Calculated properties

When a Pd interstitial ($\mathrm{Pd_{i}}$) in hexagonal La$_{2}$O$_{3}$ [P-3m1] is calculated with r2SCAN, the Bader charge of the Pd atom in charge state -2 is -0.79 e.
When interstitial Pd in GaAl3P4 [P-43m] (an ordered alloy) is calculated with r2SCAN, the Bader charge of the Pd atom in charge state +1 is -0.30 e and the Bader charge of the Pd atom in charge state 0 is -0.52 e.
We ran r²SCAN+rVV10 on interstitial Pd in rhombohedral Bi2Se3 [R-3m] and found that its Bader charge of the Pd atom in charge state +1 is 0.22 e and its Bader charge of the Pd atom in charge state 0 is -0.09 e.
We ran r²SCAN+rVV10 on a Pd interstitial ($\mathrm{Pd_{i}}$) in Al$_{2}$SbAs [P-4m2] (ordered alloy) and found that its Bader charge of the Pd atom in charge state +1 is -0.51 e and its Bader charge of the Pd atom in charge state 0 is -0.83 e.